Calculated properties

Q: What does r2SCAN+rVV10 give for orthorhombic Nb1 Se3 (Cmcm)?
A: The field gradient Vzz (Nb) is 5.88 ×10²¹ V/m², the field gradient's asymmetry (Nb) is 0.19, the quadrupole coupling size (Nb) is 45.5 MHz and the highest NQR line (Nb) is 7.56 MHz.